a B4N2PAs(11-20) slab [P3m1] (5.9 Å slab) was studied in DFT-LDA (remark: doubtful: the cells may differ in a second way, such as a distortion that only some of them made, so their differences needn't come from the stated change), where its ionization potential (IP) equals 5.46 eV.

A nanosheet of BiBr3 (bismuth bromide) was studied in LAK, where its ionization potential (IP) equals 7.53 eV.

a HfPtS2Se2(110) slab [Imm2] (15.8 Å slab) was studied in BLYP, where its ionization potential (IP) equals 5.36 eV.

Platinum on the hafnium site in a sheet of HfSe2 (hafnium diselenide) (1 out of 12) was studied in DFT (PBE), where its ionization potential (IP) equals 5.39 eV.

Within HSE06@PBE, a ZrPdSn(110) slab [F-43m] (4.5 Å slab) is found to have an ionization potential (IP) of 4.20 eV.

A (010)-oriented surface of Ta2O5 (tantalum pentoxide) [Cmmm] (13.1 Å slab) was studied in DFT (PBE), where its ionization potential (IP) equals 5.61 eV.

a Cd3SSe2(11-20) slab [P-3m1] (7.9 Å slab) was studied in RPBE, where its ionization potential (IP) equals 5.18 eV.

The (11-20) surface of MgZnSe2 [P3m1] (4.1 Å film) was studied in AM05, where its ionization potential (IP) equals 6.28 eV.

The (110) surface of 3C-SiC [F-43m] (13.9 Å film, hydrogen-capped) was studied in HSE06@PBE, where its ionization potential (IP) equals 5.65 eV.

an antifluorite potassium sulfide(111) slab (12.9 Å slab) was studied in DFT (PBE), where its ionization potential (IP) equals 3.20 eV.

The (110) surface of HfZrO4 [I41/a] (3.6 Å film) was studied in DFT (PBEsol), where its ionization potential (IP) equals 6.13 eV.

Within DFT (PBEsol), a chalcopyrite copper gallium sulfide(110) slab (9.4 Å slab) is found to have an ionization potential (IP) of 5.42 eV.